Within r2SCAN, Nb3Rh [No. 225] is found to have a lowest ω_opt(Γ) (< 0 if imaginary) of 169.4 cm^-1.
Y3SiC [No. 221] was studied in r2SCAN, where its lowest ω_opt(Γ) (< 0 if imaginary) equals 121.1 cm^-1.